Simulation summary

## rutile titanium dioxide, Tc replacing Ti (Tc_Ti), charge -1, spin 1, about D2h symmetry, nucleus: Ti with 6 O at 1.93 to 1.99 Å, 3.58 Å from the atom with the most spin, mean of 4 alike
PBEsol on HSE06 geometries results
remark: hardly checked against measurements for such a metal; much of the isotropic part may be the PAW potential's error; the orbital term is left out, and may be large
isotropic ⁴⁷Ti hyperfine coupling a: -0.20 MHz